Computed values

Task: estimate the hybrid DFT (HSE06) result for ordered Sn0.25Ge0.75Te (Pmn2_1).
Answer: calculated electronic band gap 0.74 eV